First-principles data

Compound	Case	Method	Remark	Bond length d(Mo-H) [Å]	Lower end of the Mo–Mo bond-length range [Å]	Largest bond length d(Mo–Mo) [Å]	Smallest r(Mo–C) to the adsorbed species [Å]	Length of the longest molybdenum–carbon bond to the adsorbed species [Å]
pristine molybdenum (110) substrate	surface Mo atom (bonded to H and 10 Mo, and to 2 C of the adsorbate; 0.1 Å above the adsorbate-free surface's top heavy atom) beside the adsorbed product of the step ZnEt2 → ZnEt* + Et*, 0.89 nm⁻² coverage	r2SCAN+rVV10	the product may have lower forms	2.05	2.72	3.17	2.26	2.52